Simulation summary

compound, symmetry, system, theory, remark, energy of substitution [eV]
TiRh3, Pm-3m, "Cu substituting for Rh, 1 in 24", HSE06 hybrid DFT, -, 0.66
AgGdSi, P-62m, "Hf_Gd, 1/9 substitution", MACE-MPA-0 (machine-learned potential), -, 0.82
SnGe5SeTe5, P1, "Ga substituting for Ge (site 4 of 5), 1 in 10", HSE06 hybrid DFT, -, -0.21
BaCo2S3, Cmcm, "Se_S (4-fold site), 1/12 substitution", r2SCAN meta-GGA, -, 0.40
AlGaNP, P-4m2, "Pb_Al, 1/8 substitution", DFT-LDA, doubtful: it includes the strain energy of another functional's geometry, 3.13
Cu2CoSnSe4, I-42m, "V substituting for Sn, 1 in 4", HSE06 hybrid DFT, doubtful: it includes the strain energy of another functional's geometry, -0.61
CN3Ti3V, R3m, "B_N (site 2 of 3), 1/12 substitution", HSE06 hybrid DFT, doubtful: it includes the strain energy of another functional's geometry, 1.63
BW, C2/c, "Pb_W, 1/14 substitution", GAM, doubtful: it includes the strain energy of another functional's geometry, 8.36
InGaSn2, P4/mmm, "Tl substituting for In, 1 in 8", DFT (PBEsol), "doubtful: the cells may differ in a second way, such as a distortion that only some of them made, so their differences needn't come from the stated change", 0.50
Sr2Ir4InGe3, C222, "Cu substituting for Ge (4-fold site), 1 in 9", r2SCAN meta-GGA, -, 0.81
AgNiTi, I4mm, "Zn_Ni, 1/9 substitution", PET-OMat-S (machine-learned potential), -, 0.50
CsNaSb, I4/mmm, "As_Sb, 1/10 substitution", HSE06 hybrid DFT, -, 0.18
pyrite-type GeN2, -, "O_N, 1/16 substitution", SCAN, doubtful: it includes the strain energy of another functional's geometry, -0.95
Cu4ZnSn, F-43m, "As substituting for Sn, 1 in 4", HSE06 hybrid DFT, doubtful, 0.56
Ti3ZnN, Cmcm, "P substituting for N, 1 in 6", DFT (PBEsol), -, 2.78
wolframite-type MgWO4, P2/c, "Sr substituting for W, 1 in 8", r2SCAN meta-GGA, doubtful: two programs disagree under PBEsol, 8.80